DFT results

LuMg₂ [No. 227] | DFT (r2SCAN) | E_form: 0.0 eV atom⁻¹
Ca₃Zn₄Si₂ [No. 5], spin-paired calculation | DFT (r2SCAN) | theoretical density: 4.06 g/cm^3 | cohesive energy per atom: 2.78 eV atom⁻¹ | DOS(EF): 0.40 per eV per atom
K₂AgCuO₄ [No. 38] | hybrid DFT (HSE06) | calculated band gap: 2.8 eV
Ti2O3F2 [Cmmm], compare: mixture | RPBE against the same mixture | RPBE energy relative to the mixture of competing phases: 4 meV per atom
La₂Co₃Si₅ [No. 72], spin-paired calculation | DFT (r2SCAN) | theoretical density: 6.17 g/cm^3 | cohesive energy per atom: 5.15 eV atom⁻¹ | DOS(EF): 0.584 per eV per atom
CsHf₃TlBi₄ [No. 191], spin-paired calculation | DFT (r2SCAN) | bulk elastic modulus: 25 GPa
CsPd3TlPb4 [P3m1] | DFT (r2SCAN) | V/N: 30 Å3/atom
cesium selenite [No. 164] | r2SCAN+rVV10 | magnetic moment per atom: 0.0 Bohr magnetons per atom
Bi3InO6 [R3] | r2SCAN+U | magnetic moment per atom: 0.0 Bohr magnetons per atom
NaAuTe [No. 194] | r2SCAN+rVV10 | magnetic moment per atom: 0.0 Bohr magnetons per atom
MnFe₃N₄ [No. 156] | DFT (r2SCAN) | theoretical density: 5.27 g/cm^3 | energy relative to competing phases: 67 meV per atom | cohesive energy per atom: 4.74 eV atom⁻¹ | DOS(EF): 0.33 per eV per atom
copper metaphosphate [No. 98] | DFT (PBEsol) | E_form: -1.8 eV atom⁻¹
NiRuGa₂ [No. 225] | DFT (r2SCAN) | G-modulus: 65 GPa | Young's modulus of elasticity: 177 GPa
HfTa₂B₆ [No. 194] | DFT (r2SCAN) | V/N: 9 Å3/atom
CsTaS3 [Pna21] | r2SCAN+rVV10 | bulk elastic modulus: 20 GPa
Cu₅Ni₂O₇ [No. 2] | DFT (r2SCAN) | maximum local magnetic moment: 1.55 μB | volume magnetization μ0M: 0.00 T | lowest energy among non-FM spin configurations, referenced to FM: -38 meV per magnetic atom